First-principles data

compound	symmetry	system	theory	remark	E_vac − E_CBM [eV]
CsHg2GaTe4	I222	(001) surface, 18.9 Å film	PBEsol+D3	-	3.9
NOTa	No. 109	(100) face, film thickness 7.8 Å	vdW-DF2	-	4.7
iron trialuminide	No. 136	(001) face, film thickness 15.7 Å	MS2	-	3.6
NbO5V	No. 129	(100) face, film thickness 10.2 Å	hybrid DFT (HSE06)	-	5.0
NiS4Zr2	No. 8	(010) face, film thickness 5.5 Å	DFT-PBEsol	-	4.5
vanadium(IV) selenide	No. 160	2D form, thickness of 2 layers	HISS	doubtful	5.6
ZrGeO4	I41/a	(101) surface, 13.3 Å film	LAK	-	2.3
CdN2Si	No. 33	(010) face, film thickness 16.7 Å	DFT (LDA)	-	4.4
AuInTe2	No. 4	(100) face, film thickness 20.5 Å	hybrid DFT (HSE06)	-	4.6
In2SSe2	C2/m	sheet, 2 layers	TM	-	4.6
AsB4NP2	No. 8	(010) face, film thickness 4.6 Å	DFT (r2SCAN)	-	5.6
CsClF6	R-3m	(11-20) surface, 14.3 Å film	SG4	-	4.7
CdMgS2	No. 160	(11-20) face, film thickness 4.1 Å	DFT (r2SCAN)	-	3.4
SnSi8C	R3m	(11-20) surface, 7.5 Å film	HISS	doubtful	5.2
Br6K3La	No. 148	(11-20) face, film thickness 8.2 Å	rev-vdW-DF2	-	2.2